We ran r2SCAN+rVV10 on glassy Zr$_{0.51}$La$_{0.26}$Ti$_{0.12}$Si$_{0.11}$O$_{1.87}$ (remark: a learned potential made the glass) and found that its specific heat capacity in the harmonic approximation at 500 K is 0.523 J/(g K) and its specific heat capacity in the harmonic approximation at 600 K is 0.541 J/(g K).

We ran r2SCAN+rVV10 on glassy Hf$_{0.9}$La$_{0.05}$Ta$_{0.05}$O$_2$ (remark: a learned potential made the glass; this method failed its lab check; its conductivities tend to be low) and found that its thermal conductivity (Allen-Feldman, 100 K) is 0.409 W/(m K), its thermal conductivity (Allen-Feldman, 150 K) is 0.561 W/(m K), its thermal conductivity (Allen-Feldman, 200 K) is 0.678 W/(m K), its thermal conductivity (Allen-Feldman, 250 K) is 0.764 W/(m K), its thermal conductivity (Allen-Feldman, 400 K) is 0.903 W/(m K) and its thermal conductivity (Allen-Feldman, 500 K) is 0.946 W/(m K).